compound & symmetry & method & surface energy σ [J m⁻²] \\
\hline
(100)-oriented Hg$_2$Pd surface & P4/mmm & r²SCAN & 0.57 \\